First-principles data

When a hydrogen interstitial defect paired with carbon on the oxygen site (H_i–C_O) in o-HfO2 (Pca2_1) (charge 0, spin 1/2, on the O site with 3 Hf at a mean 2.10 Å, about C1 symmetry, nucleus: Hf with 6 O at 2.04 to 2.22 Å, 1 C at 2.29 Å and 1 H at 2.47 Å, 2.29 Å from the atom with the most spin) is calculated with HSE06 (remark: this charge is never the stable one; the electron may be partly the host's own), the net spin on the atom (in its Voronoi cell) is 0.069 electrons, the net s spin on the atom (in its PAW sphere) is 0.003 electrons, the net p spin on the atom (in its PAW sphere) is 0.008 electrons and the net d spin on the atom (in its PAW sphere) is 0.052 electrons.
We ran HSE06 on a rhodium interstitial defect (Rh_i) in β-N4Si3 (charge +2, spin 1/2, about Ci symmetry, nucleus: Rh with 6 N at 2.29 to 2.49 Å, part of the defect and with the most spin) (remark: transition-metal guests' couplings missed their lab check; the orbital term is left out, and may be large) and found that its isotropic ¹⁰³Rh hyperfine coupling a is 45.8 MHz and its axial ¹⁰³Rh hyperfine coupling b (A∥ = a + 2b) is -20.5 MHz.